{"formula": "ordered VW0.5Mo0.5", "sg": "F-43m, cubic", "xc": "r²SCAN", "shear modulus [GPa]": 65, "Young's modulus [GPa]": 178}
{"formula": "MnPdGe", "sg": "P-62m", "xc": "r²SCAN", "shear modulus [GPa]": 36, "Young's modulus [GPa]": 97}
{"formula": "ordered LaTe0.75S0.25", "sg": "R-3m, rhombohedral", "xc": "r²SCAN", "shear modulus [GPa]": 28, "Young's modulus [GPa]": 73}
{"formula": "CaLu2O4", "sg": "Pnma, orthorhombic", "xc": "r²SCAN+rVV10", "shear modulus [GPa]": 76, "Young's modulus [GPa]": 189}